Computed values

r²SCAN run on Ag(AsF₆)F [Pnma] finished: total magnetic moment per atom = 0.00 Bohr magnetons per atom
r²SCAN run on wurtzite AlN [P63mc], Be on Al's site next to C on N's site (remark: Be_Al–C_N(+4) may not be converged) finished: metastable E(+4/+3) - E_VBM = 0.30 eV
r²SCAN with HSE06 band edges run on CaSi2O5 [P-1], Al on Si's site, site 1a at 0 0 0, in the growth that favours it most (remark: further charges may be stable) finished: formation energy E_f of the defect with charge 0 for a Fermi level at the top of the valence band = 0.89 eV, formation energy E_f of the defect with charge -1 for a Fermi level at the top of the valence band = 2.51 eV
r²SCAN with HSE06 band edges run on Cs₃B₆H₁₂Se₄Br [P6₃mc], Se-on-B antisite (Se(B)), 6c position, (x, y, z) = (0.23, 0.77, 0.37) finished: E(+1/0) - E_VBM = 2.04 eV, E_CBM - E(+1/0) = 3.58 eV, E(0/−1) - E_VBM = 2.39 eV, E_CBM - E(0/−1) = 3.23 eV